Relaxed structures from a DFT study of a Si vacancy near the interface of Si3N4 on Si(001)

They can include metastable forms and reference structures, such as a clean host or a free molecule. Learned potentials proposed many of the starting structures, and made any amorphous part.

A periodic cell (H36N144Si325, charge -2), relaxed in HSE06:
505
Lattice="11.5491 11.5491 0 -11.5491 11.5491 0 0.5542 0.4135 28.1478" pbc="T T T"
Si 6.55 8.942 0.039
H -4.347 14.098 0.027
H 7.18 14.133 0.017
N -0.15 5.012 0.112
Si -5.005 8.944 0.055
N -5.018 10.632 0.139
N 6.536 10.63 0.118
N -4.69 15.064 0.077
N 6.85 15.102 0.064
N -0.151 16.551 0.108
H 0.091 5.981 0.278
H 0.105 17.511 0.301
N -7.513 15.493 0.476
N 4.031 15.497 0.474
N -7.412 11.765 0.579
N 4.144 11.765 0.572
Si -1.856 11.997 0.82
Si 9.693 12.001 0.812
Si -1.636 4.55 0.99
Si -1.846 8.471 0.975
Si -1.634 16.092 0.993
Si -1.841 20.019 0.971
Si 2.483 3.466 1.159
Si 2.537 11.522 1.244
Si 2.476 15.022 1.158
Si -5.924 15.341 1.248
Si 5.621 15.37 1.246
Si -9.02 11.519 1.251
Si 2.81 7.727 1.359
Si -5.935 11.405 1.434
Si 5.632 11.412 1.413
Si 2.8 19.283 1.37
Si -6.358 7.843 1.583
Si 5.205 7.831 1.562
Si -1.599 2.371 2.223
Si -1.611 13.906 2.242
Si 2.117 5.665 2.362
Si -1.8 6.391 2.384
Si 2.119 17.217 2.375
Si -1.783 17.934 2.379
Si -1.94 10.201 2.5
Si 9.627 10.204 2.49
Si -5.669 17.356 2.523
Si -5.71 5.829 2.575
Si -9.407 9.648 2.609
Si 2.153 9.645 2.593
Si -5.614 13.448 2.636
Si 5.975 13.47 2.582
Si -9.294 13.359 2.717
Si 2.256 13.357 2.712
Si 5.711 9.681 2.935
Si -5.877 9.683 2.974
Si 0.168 6.063 3.711
Si 8.019 13.72 3.727
Si 0.179 17.611 3.712
Si 0.189 2.16 3.785
Si -3.699 6.067 3.799
Si 0.083 9.889 3.78
Si -3.551 13.698 3.755
Si 0.187 13.698 3.801
Si -3.679 17.599 3.78
Si 0.083 21.443 3.801
Si 3.963 5.77 3.898
Si -3.756 9.854 3.972
Si 7.817 9.854 3.959
Si 3.91 17.381 3.974
Si -7.471 13.427 4.146
Si 4.135 13.484 4.066
Si 3.836 9.74 4.229
Si -7.754 9.742 4.278
Si -3.628 4.086 5.129
Si 0.175 4.118 5.114
Si -3.627 15.628 5.132
Si 0.178 15.661 5.119
Si 0.155 0.259 5.206
Si 0.142 7.934 5.155
Si 7.849 7.888 5.244
Si 0.14 11.775 5.211
Si 7.883 11.831 5.225
Si 0.168 19.469 5.163
Si 3.943 7.704 5.326
Si -3.752 7.902 5.276
Si -3.715 11.809 5.266
Si -7.511 15.475 5.312
Si 4.036 15.483 5.313
Si 3.997 11.674 5.507
Si 3.796 19.318 5.479
Si -7.695 11.621 5.639
Si -1.724 4.057 6.525
Si -1.722 15.618 6.528
Si -1.742 19.431 6.541
Si 2.06 4.048 6.564
Si 5.932 7.843 6.598
Si -5.692 7.87 6.64
Si -1.774 7.868 6.564
Si 2.012 7.857 6.615
Si -1.775 11.729 6.614
Si 9.8 11.722 6.582
Si -5.536 15.577 6.572
Si 2.059 15.588 6.572
Si 6.011 15.591 6.571
Si -5.618 11.709 6.726
Si 6.014 11.736 6.687
Si 2.003 11.756 6.697
Si 1.84 19.569 6.847
Si -9.721 11.637 6.891
Si -1.711 2.142 7.914
Si -1.743 5.952 7.94
Si -1.742 13.704 7.923
Si -1.708 17.518 7.936
Si 2.031 17.5 7.946
Si -1.42 21.333 7.912
Si 2.022 2.168 7.966
Si -5.602 5.943 7.972
Si 2.057 5.945 7.961
Si -1.789 9.771 7.969
Si 2.086 9.772 7.98
Si 6.077 9.755 7.974
Si -5.592 13.691 7.992
Si 2.04 13.708 7.991
Si 5.988 13.699 7.983
Si -5.57 17.484 7.961
Si -5.76 9.757 8.056
Si 1.127 21.415 8.584
Si 0.164 5.941 9.335
Si -3.669 5.952 9.312
Si 4.019 5.96 9.283
Si -3.749 9.741 9.343
Si 0.162 9.747 9.35
Si 8.089 9.739 9.268
Si -7.845 9.788 9.322
Si 4.081 9.776 9.29
Si -7.562 13.693 9.298
Si -3.647 13.7 9.316
Si 4.017 13.71 9.294
Si 7.933 13.696 9.305
Si -3.638 17.507 9.301
Si 3.985 17.531 9.289
Si 0.161 2.155 9.364
Si 0.138 13.698 9.352
Si 0.182 17.492 9.362
Si -11.183 11.586 10.374
Si 0.333 19.521 10.545
Si -7.513 11.719 10.605
Si -3.649 11.732 10.605
Si 0.185 11.723 10.623
Si 4.058 11.733 10.584
Si 7.974 11.709 10.562
Si -3.658 4.062 10.707
Si 0.174 4.071 10.735
Si 4.004 4.068 10.673
Si -3.676 7.822 10.743
Si 0.192 7.822 10.744
Si 4.054 7.852 10.69
Si -3.658 15.623 10.706
Si 0.171 15.611 10.737
Si 4.002 15.633 10.674
Si -3.591 19.393 10.707
Si 4.01 19.425 10.708
Si 9.966 11.605 11.805
Si -9.432 11.772 11.934
Si -5.582 11.776 11.922
Si 2.135 11.751 11.943
Si 6.016 11.759 11.886
Si -1.734 11.67 11.961
Si -5.624 15.637 12.031
Si 5.925 15.633 12.033
Si -1.602 19.362 11.983
Si -1.737 4.061 12.082
Si 2.119 4.083 12.09
Si -5.628 7.828 12.093
Si -1.741 7.781 12.101
Si 2.148 7.835 12.108
Si 5.982 7.839 12.066
Si -1.739 15.622 12.084
Si 2.118 15.631 12.092
Si 2.115 19.354 12.102
Si 9.88 13.543 13.17
Si 2.162 2.103 13.344
Si -5.557 9.869 13.272
Si 2.098 9.857 13.32
Si 6.013 9.87 13.257
Si -1.727 13.61 13.261
Si -5.647 13.68 13.309
Si 2.17 13.651 13.34
Si 5.924 13.661 13.287
Si -1.697 21.301 13.279
Si 2.094 21.401 13.292
Si -1.741 9.756 13.351
Si 5.916 5.924 13.537
Si -1.698 17.508 13.53
Si -1.735 5.908 13.585
Si 2.158 5.934 13.589
Si 2.158 17.482 13.599
Si 5.896 17.46 13.554
Si 7.92 13.541 14.467
Si -3.677 13.574 14.525
Si 0.197 2.022 14.574
Si 7.918 9.739 14.631
Si -7.496 10.018 14.555
Si 4.077 10.019 14.553
Si 0.2 13.573 14.582
Si -3.675 9.737 14.675
Si 0.177 9.779 14.703
Si 0.185 21.328 14.681
Si -7.508 13.742 14.78
Si 4.06 13.731 14.77
Si -3.723 5.835 14.914
Si -3.69 17.409 14.88
Si 0.228 5.923 14.974
Si 0.228 17.471 14.969
Si 4.052 5.929 15.091
Si 4.04 17.464 15.106
Si -3.689 11.724 15.917
Si 7.879 11.715 15.892
Si -7.422 8.217 15.961
Si 4.131 8.22 15.959
Si 0.11 11.727 16.008
Si 11.663 11.72 15.997
Si 7.895 15.259 16.043
Si 0.182 3.786 16.084
Si -3.766 7.861 16.143
Si 7.799 7.874 16.116
Si -7.524 11.826 16.113
Si 4.034 11.824 16.113
Si -3.663 15.303 16.065
Si 0.183 15.34 16.088
Si 0.3 7.978 16.236
Si 0.301 19.531 16.224
Si 4.019 15.345 16.556
Si -7.536 15.355 16.556
H -1.922 9.805 17.129
H 9.63 9.809 17.133
Si -1.734 3.143 17.272
Si -1.795 8.313 17.3
Si -1.849 12.229 17.27
Si 9.708 12.222 17.262
Si -1.738 14.7 17.273
Si -1.79 19.866 17.294
Si 5.925 8.524 17.44
Si 2.367 8.68 17.383
Si -5.512 11.706 17.378
Si 6.055 11.695 17.364
Si -9.546 11.786 17.385
Si 2.007 11.786 17.387
Si 2.362 20.228 17.381
Si -5.638 8.531 17.453
Si 6.191 14.747 17.625
Si -5.365 14.771 17.636
Si 1.824 3.308 17.72
Si 1.826 14.854 17.72
N 6.11 10.126 18.149
N -5.455 10.134 18.163
N -9.427 10.246 18.248
N 2.124 10.246 18.247
N 6.303 13.087 18.447
N 1.64 1.641 18.469
N 2.787 7.436 18.539
N -5.26 13.104 18.453
N 1.642 13.187 18.47
N 2.783 18.984 18.541
N -5.889 7.385 18.739
N 5.664 7.38 18.729
H -5.16 6.682 18.807
H 6.389 6.672 18.799
N -1.729 3.985 18.866
N 1.351 4.518 18.938
H 0.054 7.196 18.875
H -4.709 10.097 18.865
H 6.852 10.089 18.856
N -1.729 15.538 18.869
N -4.885 15.883 18.942
N 6.668 15.87 18.927
N 1.352 16.064 18.937
H 0.051 18.744 18.878
N 4.032 5.103 19.434
Si 4.191 6.837 19.403
N -0.397 9.882 19.43
Si -1.598 11.148 19.382
Si 9.953 11.146 19.378
N 4.032 16.648 19.427
Si 4.186 18.383 19.403
N -0.397 21.429 19.433
Si 1.373 7.336 19.526
Si 1.371 18.885 19.527
Si -1.707 8.71 19.611
Si -1.707 20.256 19.607
Si -3.307 4.059 19.661
Si -3.307 15.612 19.666
Si -0.205 4.239 19.752
Si 1.264 10.148 19.778
Si -0.203 15.789 19.753
Si 1.264 21.696 19.778
Si 0.801 1.363 20.032
Si 0.802 12.912 20.033
N -2.772 10.073 20.117
N 8.777 10.07 20.113
N -0.856 12.41 20.21
N 10.693 12.41 20.205
Si -5.125 13.246 20.211
Si 6.428 13.239 20.205
Si 5.386 15.846 20.17
Si -6.164 15.853 20.185
Si 2.484 4.897 20.255
Si 2.484 16.444 20.253
H -1.475 13.19 20.395
H 10.073 13.19 20.387
N 1.651 8.732 20.54
N 1.651 20.28 20.542
N -3.715 14.173 20.612
N 7.833 14.172 20.611
N 0.516 2.918 20.652
N -6.433 14.26 20.704
N 5.116 14.252 20.69
N 0.516 14.466 20.652
N 1.751 6.334 20.807
N -9.936 11.535 20.795
N 1.613 11.533 20.796
N 1.752 17.88 20.806
H -7.538 10.245 20.886
H 4.008 10.243 20.886
N -2.235 7.763 20.987
H -5.394 8.696 21.021
H 6.158 8.694 21.016
N -2.234 19.309 20.986
N -3.142 5.047 21.075
N -3.141 16.597 21.081
N 4.161 7.17 21.181
N 4.161 18.713 21.181
N -0.589 5.058 21.263
N -0.588 16.605 21.266
Si 2.583 7.72 21.526
N -5.546 12.123 21.507
N 6.004 12.119 21.502
Si 2.584 19.266 21.526
H -5.016 5.781 21.593
Si -3.177 9.223 21.595
Si 8.374 9.221 21.591
N 5.791 16.646 21.649
H -5.017 17.339 21.604
Si -1.942 6.148 21.682
N -4.904 9.241 21.726
N 6.646 9.238 21.723
N -5.758 16.655 21.662
Si -1.94 17.697 21.685
N 3.099 4.378 21.807
N 3.101 15.922 21.802
N -7.543 10.407 21.892
N 4.005 10.405 21.892
Si -0.292 3.479 22.036
Si -0.292 15.026 22.037
Si -3.233 15.138 21.988
Si 8.314 15.139 21.985
Si 4.897 13.346 22.15
Si 4.291 5.701 22.206
Si -8.886 11.48 22.225
Si 2.663 11.478 22.225
Si -6.652 13.348 22.159
Si 4.294 17.243 22.2
Si -5.831 10.585 22.293
Si 5.719 10.582 22.29
N -1.757 2.768 22.373
N -8.368 13.13 22.358
N 3.182 13.127 22.354
N -1.756 14.314 22.374
H 0.047 8.739 22.483
H 0.049 20.282 22.474
Si 2.511 3.111 22.83
H -0.532 11.569 22.814
H 11.021 11.579 22.811
Si 2.512 14.657 22.826
N -0.239 19.5 23.048
N -0.241 7.954 23.053
N 2.409 8.08 23.112
N 2.412 19.629 23.111
N 0.829 3.049 23.214
N -2.571 9.542 23.229
N 8.981 9.541 23.225
N 0.83 14.594 23.212
N -2.266 6.417 23.416
N -2.264 17.964 23.419
N -3.54 15.354 23.698
N 8.007 15.357 23.696
Si -1.732 8.083 23.829
N -9.455 10.847 23.797
N 2.093 10.847 23.798
N -0.661 11.528 23.822
N 10.89 11.533 23.818
N -6.106 13.576 23.823
N 5.444 13.576 23.814
Si -1.729 19.631 23.826
N 4.224 5.94 23.913
Si 1.109 7.428 23.939
N -3.323 12.493 23.872
N 8.229 12.494 23.867
Si -2.433 13.959 23.899
Si 9.116 13.962 23.898
N 4.227 17.485 23.907
Si 1.111 18.976 23.936
N -5.486 10.819 24.006
N 6.065 10.817 24.001
N 1.369 5.789 24.108
N 1.37 17.336 24.102
H 4.424 7.926 24.246
Si -2.321 11.078 24.192
Si 9.231 11.078 24.186
H 4.428 19.48 24.242
Si 2.663 9.257 24.308
Si 2.663 20.806 24.308
N 3.084 3.522 24.373
Si 6.592 12.426 24.447
N 3.085 15.069 24.369
Si -3.157 5.321 24.48
Si -4.959 12.426 24.455
H 0.614 16.825 24.548
Si -3.155 16.866 24.483
H 0.613 5.277 24.552
N -7.253 8.832 24.689
N 4.296 8.831 24.687
Si 2.837 16.742 24.746
Si 0.446 2.755 24.84
Si 2.836 5.195 24.752
Si 0.8 11.547 24.777
Si 0.447 14.301 24.838
Si 0.801 23.098 24.775
N -4.508 6.288 24.893
N -4.507 17.832 24.894
Si 5.491 5.632 25.023
Si 5.492 17.181 25.021
N -1.261 2.528 25.063
N -1.259 14.07 25.063
Si -7.085 14.333 25.075
Si 4.466 14.333 25.068
N 1.397 8.449 25.319
Si -5.991 9.769 25.291
Si 5.561 9.767 25.285
N 1.399 19.995 25.316
N 1.297 1.492 25.535
N 1.298 13.039 25.534
N -1.454 19.952 25.548
N -1.459 8.404 25.553
N -6.32 15.682 25.794
N 5.229 15.681 25.791
N 0.4 4.089 25.91
N -2.754 10.831 25.863
N 8.8 10.829 25.856
N 0.398 15.637 25.905
N -2.442 4.881 26.017
N -2.447 16.416 26.021
N 0.341 22.272 26.146
N 0.339 10.724 26.15
N -4.98 12.546 26.198
N 6.572 12.551 26.188
Si -1.243 3.725 26.256
N -4.577 8.834 26.287
N 6.979 8.829 26.28
Si 0.104 9.05 26.259
N -7.626 13.27 26.319
N 3.925 13.268 26.312
Si -1.241 15.266 26.256
Si 0.108 20.598 26.256
Si -4.786 7.069 26.447
Si 6.768 7.064 26.448
Si -2.742 9.221 26.362
Si 8.814 9.219 26.357
N 2.815 5.33 26.492
N -6.804 10.572 26.525
N 4.751 10.571 26.52
N 2.813 16.878 26.486
N 5.191 6.51 26.565
N 5.188 18.058 26.563
Si 2.309 13.263 26.946
H -7.513 10.027 26.994
H 4.041 10.028 26.989
Si 7.994 11.931 27.038
Si -6.518 12.172 27.013
Si 5.037 12.172 27.004
Si -9.244 13.264 26.951
Si 4.44 5.055 27.078
Si -3.562 11.927 27.05
Si 4.438 16.603 27.075
Si 1.418 4.569 27.173
Si 1.419 16.115 27.167
H -1.297 3.239 27.635
H -1.289 14.777 27.635
Si -2.973 5.087 27.69
N -3.767 6.586 27.695
Si -2.976 16.614 27.696
N -3.764 18.118 27.695
Si 0.436 11.082 27.832
Si 0.434 22.63 27.828
N 2.066 3.18 27.947
N -2.525 12.862 27.913
N 9.023 12.868 27.905
N 2.068 14.728 27.941
N 0.034 9.259 28.024
N -9.527 11.886 28.003
N 2.026 11.886 28.001
N 0.035 20.807 28.018
H -3.178 7.319 28.077
H 2.985 8.326 28.077
N -2.722 8.999 28.068
N 8.83 8.991 28.062
H -3.174 18.847 28.082
H 2.98 19.876 28.085
